Simulation summary

Crystal	Space group	System	Functional	Remark	Result
a Ge vacancy near the interface of GeO2 on Ge(001)	-	5.1 Å into the Ge from interface 1, at a site bonded to 4 Ge, Fermi level at the VBM of Ge, against Ge	r2SCAN	one site in one model; a nearby site is lower; a lower state of another sort isn't counted; not checked against measurements	formation energy of the defect with charge q = -4 3.99 eV
HfSiO4	I41/amd	La on Hf's site next to a vacancy of O, charge -2, spin 1/2, about Cs symmetry, nucleus: Hf with 8 O at 2.09 to 2.35 Å, 3.54 Å from the atom with the most spin	r2SCAN on HSE06 geometries	-	site spin magnetisation (Voronoi-cell integration) 0.001 electrons
O-covered W(110) (0.50 ML, threefold sites, 2×1)	-	N atom (in C6H18N3Ti; bonded to 2 C and Ti, and to W of the surface) of the adsorbed product of the step Ti(NMe2)4 → Ti(NMe2)3* + NMe2*, 0.88 nm⁻² coverage	r2SCAN ΔSCF on r2SCAN+rVV10 geometries	not checked against measurements; the product may have lower forms	N 1s binding energy shift with respect to N bound to 2 C and one Ti in gas-phase TDMAT (work function of the adsorbate-free surface added) 0.48 eV; initial-state part of the N 1s shift (relative to N bonded to 2 C and Ti in gaseous Ti(NMe2)4, after adding the adsorbate-free surface's work function) 2.55 eV; final-state (screening) part of the N 1s shift (relative to N bonded to 2 C and Ti in gaseous Ti(NMe2)4, after adding the adsorbate-free surface's work function) -2.07 eV
RhCl(CO)2* scission to Rh(CO)2* + Cl* on Si-terminated RhSi (011) (MnP structure type, axis convention b < a < c) precovered by 12.6 H nm⁻²	-	surface cell area 1.58 nm²	optB88-vdW//rev-vdW-DF2	the same calculation in rev-vdW-DF2 missed its lab check on clean surfaces' barriers; the layer rearranges into a higher form than its reference, and a lower one may exist	ETS − E(gas-phase reactant) -1.94 eV; change in apparent activation energy relative to the clean surface, both measured from the gas phase 1.42 eV
In2O3 in the amorphous state	-	O atom (bonded to 3 In; 2.87 Å from the defect) at two interstitial H from a split H2 (charge 0; as one H on metal and a hydroxyl; the metals nearest to either H are In at 1.9 Å, In at 2.1 Å, In at 2.6 Å, In at 2.6 Å and In at 3.1 Å)	r2SCAN	not checked against measurements; a learned potential made the glass; includes a lasting rearrangement of the glass; with the core hole its sign may differ	initial-state O 1s core-level binding energy shift relative to the O average in the defect-free film -0.39 eV; initial-state oxygen 1s core-electron binding energy minus that of the same atom without the defect -0.08 eV
threefold-coordinated C atom with one dangling bond and three Si neighbours, near the interface between Al2O3 and 4H-SiC(0001)	-	0.9 Å into the 4H-SiC from interface 2, the C face, (000-1), of 4H-SiC against Al2O3, total charge 0, reaction: C-H + H′2 → C-H′ + HH′	RPBE + transition-state theory with a kT/h prefactor	one path at one site in one model; the same calculation in HSE06 missed its lab check	log10 of the ZPE-corrected forward rate constant in s⁻¹ at 125 °C -1.9; log10 of the ZPE-corrected forward rate constant in s⁻¹ at 400 °C 4.4; log10 kr (s⁻¹, ZPE-corrected, T = 125 °C) -1.9; log10 kr (s⁻¹, ZPE-corrected, T = 400 °C) 4.4
gaseous TiCl3(dmp)	-	name: trichloro(3-dimethylaminopropyl)titanium	binary-encounter-Bethe (BEB) theory on Hartree-Fock orbitals with an ωB97M-V threshold	not checked against measurements	total electron ionization (EI) cross-section maximum 26.7 Å²; electron energy at which the ionization cross section peaks 76 eV
Al(CH3CH(CH2)CH3)3F* + IrF5* → Al(CH3CH(CH2)CH3)2F* + Ir(CH3CH(CH2)CH3)F5* on the Al/Ir-terminated IrAl(110) surface	-	-	optB88-vdW//rev-vdW-DF2	the same calculation in rev-vdW-DF2 missed its lab check; a bond is so stretched that an adsorbate may be little more than its pieces; the barrier may be far too high, as the path may not begin at the reactant's lowest pose; the path may not begin at the reactant's pose; only an estimate, as no saddle converged	E_act vs. separately adsorbed reactants 1.05 eV
Nb2N	P-31m	interstitial In	RPBE on r2SCAN geometries	not checked against measurements; a lower, disordered structure isn't counted; it pushes an atom of N off its site	E_sol(In) vs. bulk In 8.58 eV
tetragonal germanium(IV) oxide	-	Mo interstitial, at the energy minimum of the migration path	HSE06	a rival form or path lies close; not checked against measurements	relaxation volume of the defect with charge +2, electron chemical potential at the VBM 30.6 Å³; ΔV_rel (q = +2, EF = EC) 47.5 Å³
amorphous Ga2O3	-	O atom (bonded to 3 Ga at 1.83 to 1.98 Å), defect-free, quenched sample 7	r2SCAN with semicore states	such values missed their lab check; a learned potential made the glass	oxygen-17 quadrupolar coupling C_Q 4.84 MHz
amorphous multicomponent oxide with In, Ga and Zn cations in a mole ratio of 4:1:1	-	In atom (neighbours O at 2.14, 2.21, 2.21, 2.21, 2.28 and 2.29 Å; nearest metal Ga at 3.05 Å; 3.4 Å from the defect) at interstitial H (charge +1; as a hydroxyl; nearest metals Zn at 2.3 Å, Ga at 2.5 Å, In at 2.6 Å, In at 3.4 Å and In at 3.4 Å)	HSE06 on r2SCAN geometries	such values missed their lab check, which had only other elements; a learned potential made the glass; includes a lasting rearrangement of the glass	C_Q (e²qQ/h) of ¹¹⁵In 214 MHz; EFG asymmetry parameter η 0.82
the reaction Ni(tmeda)* → Ni* + tmeda* on Al-terminated Ni2Al3(10-11)	-	tmeda: tetramethylethylenediamine	harmonic transition-state theory on rev-vdW-DF2	this method missed its lab check on barriers; the surface itself rearranges	log10(kf/s⁻¹) at 200 °C -1.3; log10(kf/s⁻¹) at 300 °C 1.1; log10(kf/s⁻¹) at 400 °C 2.8; log10(k_rev/s⁻¹) at 300 °C, per site at unit coverages 3.7
amorphous In-Zn oxide (In:Zn = 1:5)	-	Zn atom (bonded to 3 O; to 4 O without the defect; 2.74 Å from the defect) at an O vacancy with one H 2.7 Å away (charge -1; as H on metal; the missing O was bonded to 4 Zn; the metals nearest to the vacant site are Zn at 1.6 Å, Zn at 1.7 Å, Zn at 1.7 Å, Zn at 2.8 Å and Zn at 3.1 Å)	r2SCAN	such values missed their lab check; a learned potential made the glass; metals trap two of the electrons, and in HSE06 such forms are almost never as stable as charge +1	⁶⁷Zn quadrupole coupling constant (C_Q) 53.4 MHz; EFG asymmetry parameter η 0.15
Ga vacancy near the interface of Al2O3 on In0.5Ga0.5As(001) with As surface termination	-	In0.5Ga0.5As side of interface 1 (upper As-terminated (001) face, against Al2O3), 2.4 Å deep, coordinated by 4 As	HISS	one site in one model; a metastable level in HSE06; includes a wider rearrangement of the stack; the carrier is trapped on other atoms nearby; not converged with the cell's size; the same calculation in HSE06 missed its lab check	defect transition level (-2/-3) above EV of In0.5Ga0.5As 0.77 eV
amorphous Ga-Zn-O with Ga:Zn = 2:1	-	Zn atom (bonded to 4 O; 3.36 Å from the defect) at an O vacancy (charge 0; the missing O was bonded to 3 Ga; nearest metals Ga at 1.4 Å, Ga at 2.2 Å, Ga at 2.8 Å, Zn at 3.3 Å and Ga at 3.3 Å)	LAK on r2SCAN geometries	such values missed their lab check; a learned potential made the glass	⁶⁷Zn quadrupole coupling constant (C_Q) 21.0 MHz